Calculated properties

## Cl-transfer step from adsorbed BCl2 to the Co(0001) surface, BCl2* → BCl* + Cl*
RPBE//rev-vdW-DF2 results
remark: not checked against measurements
reaction energy (each species adsorbed separately): -0.99 eV

## Sc(cyclo[CCHCHCHCH])* → Sc* + cyclo[CCHCHCHCH]* on Al/Sc-terminated Al3Sc(111)
optB88-vdW//rev-vdW-DF2 results
remark: this method puts whole depositions too far uphill
reaction energy (each species adsorbed separately): 1.21 eV

## reaction Co(Me-amd)* → Co* + Me-amd* on Al/Co-terminated CoAl(110), Me-amd: N,N'-dimethylacetamidinate
RPBE//rev-vdW-DF2 results
remark: this method puts whole depositions too far uphill; may include the slab's own magnetism; the program warned about an electronic state
reaction energy (each species adsorbed separately): -0.38 eV

## surface step SiFN(CH3)2(ads) → SiN(CH3)2(ads) + F(ads) on CsCl-structured RuSi(110) with mixed Ru/Si termination
optB88-vdW//rev-vdW-DF2 results
remark: not checked against measurements
reaction energy (each species adsorbed separately): 0.70 eV

## breakdown of B2 already adsorbed on mixed cobalt/silicon-terminated CoSi(100) into 2 adsorbed boron atoms
rev-vdW-DF2 results
remark: not checked against measurements; the surface itself rearranges
reaction energy (each species adsorbed separately): 1.82 eV

## bare (110) face of tungsten, reaction HfCp2Me2 → Hf(C5H5)2Me* + Me* (HfCp2Me2 = bis(cyclopentadienyl)dimethylhafnium) at a full inhibitor layer of pyridine (bound by pyridine → C5H4N* + ½ H2; 4.7 per nm²), 1.48 nm² supercell
optB88-vdW//r2SCAN+rVV10 results
remark: not checked against measurements; the reference layer relaxed to a lower form
reaction energy (from the separated reactants to the adsorbed products): 0.63 eV

## amorphous MoO3 surface bearing 4.1 OH groups per square nanometer, a model of the native oxide on Mo metal, reaction O-H* + MoCl5 → O-MoCl4* + HCl at a full inhibitor layer of aniline (bound by aniline + OH* → C6H6N* + H2O; 2.7 per nm²), 1.46 nm² supercell
r2SCAN+rVV10 results
remark: not checked against measurements; a structure isn't fully relaxed; one patch of a glass that a learned potential made
reaction energy (from the separated reactants to the adsorbed products): -1.03 eV

## amorphous SiBCN with 8% H (modelled as Si28B24N54C8H10), reaction B-N + HF → B-F + H-N of one molecule with one B-N bond, at one 1.44 Å bond picked for a low transition state, with the attacked B bonded to 3 N, and the leaving N to 1 H, 1 B and 1 Si at angles of 116° and 118° to the bond
PBE0-D3(BJ) on r2SCAN+rVV10 geometries results
remark: the same calculation in r2SCAN+rVV10 missed its lab check on reaction energies; the glass is a bond-switching model; this glass's gap and easiest reactions may be those of defects; the attacked bond doesn't fully break
reaction energy (from the free gas and the empty glass, negative if favourable): -0.95 eV

## the reaction CH3CC* + O* → CH2CC* + OH* on Ni(111)
optB88-vdW//rev-vdW-DF2 results
remark: not checked against measurements
reaction energy (each species adsorbed separately): 0.43 eV

## cleavage of hydrogen from surface-bound CH3CH2CH2CH3, with CH3CH2CH2CH2 and H both staying adsorbed, on C54-TiSi2(111) terminated by silicon
RPBE//rev-vdW-DF2 results
remark: not checked against measurements
reaction energy (each species adsorbed separately): 0.44 eV

## the reaction MoH2(EtCp)* → MoH2* + (EtCp)* on Mo(110)
r2SCAN+rVV10//rev-vdW-DF2 results
remark: this method puts whole depositions too far uphill
reaction energy (each species adsorbed separately): 0.16 eV

## reaction CH2NCH* + O* → CH2NC* + OH* on the Cu(111) surface
rev-vdW-DF2 results
remark: not checked against measurements
reaction energy (each species adsorbed separately): -0.50 eV

## decomposition of surface-bound HCOOH to surface-bound CHOH and O on Rh(111) with 6.0 coadsorbed Cl atoms per nm², surface cell area 1.01 nm²
rev-vdW-DF2 results
remark: not checked against measurements
reaction energy (each species adsorbed separately): 0.82 eV

## Si(110) surface with all other surface sites capped by H, reaction BCl3(g) → BCl2* + Cl* (dissociative adsorption) at two top atoms that surface each other across a trough (bare Si and bare Si), 1.25 nm² surface cell
HSE06-D3(BJ)//r2SCAN+rVV10 results
remark: not checked against measurements
reaction energy (from the separated reactants to the product): -2.46 eV

## bond-breaking step that turns adsorbed CH3CCH3 into adsorbed CH3CCH2 plus hydrogen adatom on N/Ti-terminated TiN(100)
rev-vdW-DF2 results
remark: not checked against measurements
reaction energy (each species adsorbed separately): 0.41 eV

## Al(CH3)3* dissociation to Al(CH3)2* + CH3* on RuAl(100)-Al
optB88-vdW//rev-vdW-DF2 results
remark: this method puts whole depositions too far uphill
reaction energy (each species adsorbed separately): 0.37 eV

## Me-amd* + SiH3* formation from SiH3N(C(CH3)(NCH3))(CH3)* on (111)-oriented, Si-terminated CoSi2, Me-amd: N,N'-dimethylacetamidinate
RPBE//rev-vdW-DF2 results
remark: not checked against measurements
reaction energy (each species adsorbed separately): -1.04 eV

## a-Si3N4 slab terminated by NH2 (4.3 nm⁻²) and NH (4.3 nm⁻²), reaction Mo(CO)6 → MoC6O6(NH2)* (in which the surface's Si-N bond parts, with what it took from the surface in brackets) at a full inhibitor layer of acetylacetone (enol) (bound by Hacac + NH2* → C5H7O2* + NH3; 3.4 per nm²), less one molecule per cell,, 1.16 nm² supercell
r2SCAN+rVV10 results
remark: not checked against measurements; its edge-sharing tetrahedra may be unusually reactive; one patch of a glass that a learned potential made; the slab has a lower form
reaction energy (from the separated reactants to the adsorbed products): 0.11 eV

## reaction Ru(Me-amd)* → Ru(CH3NC(CH3)NCH2)* + H* on Ru(10-11), Me-amd: N,N'-dimethylacetamidinate
r2SCAN+rVV10//rev-vdW-DF2 results
remark: this method puts whole depositions too far uphill
reaction energy (each species adsorbed separately): -0.34 eV

## CH3C(CH)CH* dissociation to CH3CCH* + CH* on Mo3Si(110)-Si
rev-vdW-DF2 results
remark: not checked against measurements
reaction energy (each species adsorbed separately): 0.70 eV

## surface reaction WCl(ads) → W(ads) + Cl(ads) on Si-terminated t-WSi2(112), t = tetragonal
r2SCAN+rVV10//rev-vdW-DF2 results
remark: this method puts whole depositions too far uphill
reaction energy (each species adsorbed separately): 1.02 eV

## SiHCl2(ads) → SiHCl(ads) + Cl(ads) on Si-terminated RhSi(011) (MnP type, axes b < a < c)
optB88-vdW//rev-vdW-DF2 results
remark: not checked against measurements
reaction energy (each species adsorbed separately): -0.31 eV

## surface reaction Mo(HCl)N(ads) → MoN(ads) + HCl(ads) on Mo/N-terminated β-Mo2N(001)
RPBE//rev-vdW-DF2 results
remark: this method puts whole depositions too far uphill
reaction energy (each species adsorbed separately): 0.39 eV

## elementary step CNH2* → CNH* + H* on the Si-terminated (011) surface of PtSi (axes b < a < c)
rev-vdW-DF2 results
remark: not checked against measurements; the surface itself rearranges
reaction energy (each species adsorbed separately): 0.05 eV